r2SCAN+rVV10 gives monoclinic Ge₂BrF₄ (space group #5) a mean atomic volume of 18.3 A^3/atom. r2SCAN+rVV10 gives monoclinic C₁₈H₁₀N₂O₂S₂ (space group #9) a mean atomic volume of 10.2 A^3/atom. r²SCAN predicts that monoclinic CsLiCd₃O₄ (space group #8) has a mean atomic volume of 16.0 A^3/atom. r²SCAN gives monoclinic V₂CoIrGe₂ (space group #6) a mean atomic volume of 15.0 A^3/atom. r2SCAN+U predicts that tetragonal AlCrGeO₆ (space group #102) has a mean atomic volume of 9.2 A^3/atom. r²SCAN predicts that orthorhombic Co₆NiRh (space group #38) has a mean atomic volume of 11.3 A^3/atom. r²SCAN gives trigonal BaLuHO₂ (space group #154) a mean atomic volume of 15.8 A^3/atom. r²SCAN gives orthorhombic Ta₅Nb₆Pd (space group #71) a mean atomic volume of 17.7 A^3/atom.